DFT results

At the rev-vdW-DF2//r2SCAN+rVV10 level, Mo(C6H6)2/a-SiO2 (dried surface, strained exposed Si, 1.4 free OH nm⁻²) (coverage 0.69 × 10¹⁴ cm⁻², molecular state) (remark: the same calculation in r2SCAN+rVV10 missed its lab check; one small patch, and a learned potential made the glass; the surface is metastable, as it has a lower form) shows an E_ad (negative values indicate attraction to the surface) of -0.92 eV. According to RPBE//rev-vdW-DF2, MoH2Cp2 adsorbed on Mo(111) (remark: the same calculation in rev-vdW-DF2 missed its lab check; some starts fell apart, so it may be short-lived) has an adsorption energy, with more negative values meaning stronger binding of -1.41 eV and an energy of formation from Mo(s), CH4(g) and H2(g) of 11.70 eV. At the r2SCAN+rVV10//rev-vdW-DF2 level, H2 adsorbed on Cl-precovered Rh(111) with 7.0 Cl atoms per nm² (simulation cell of 1.01 nm² in the surface plane) (remark: the same calculation in rev-vdW-DF2 missed its lab check on clean surfaces; the slab's lower magnetic state isn't used) shows an adsorption energy, with more negative values meaning stronger binding of 0.00 eV. At the RPBE-D3//r2SCAN+rVV10 level, BF3 adsorbate on a hydroxylated monoclinic HfO2(-111) surface with terminal and bridging OH coverages of 2.3 and 2.3 per nm², respectively (coverage 0.76 × 10¹⁴ cm⁻², molecular state) (remark: not checked against measurements) shows an E_ad (negative values indicate attraction to the surface) of -1.33 eV.